According to transition-state theory on optB88-vdW//r2SCAN+rVV10 (no better than guessing on published processes), the initial uptake of bis(ethylcyclopentadienyl)ruthenium after the inhibitor 3-hexyne (100 Pa; a layer with a one-molecule gap in each cell wherever it stays) on Ru(0001) (clean) vs. a-Ta₂O₅ (4.7 OH nm⁻²) (precursor at 10 Pa) (remark: r2SCAN+rVV10 missed its lab check on sticking probabilities; first steps on ideal surfaces, not a film's selectivity; one patch of a glass that a learned potential made; the slab has a lower form; this approach missed its lab check on selectivity; uptake on Ru(0001) is rough) has a log10 of the uptake rate on Ru(0001) over that on Ta2O5 (350 °C) of 0.2.